orthorhombic MnCo₂Sn₃ [Cmmm], +1% biaxial strain in the (100) plane by GGA-PBEsol -> V/N 17.2 Å3/atom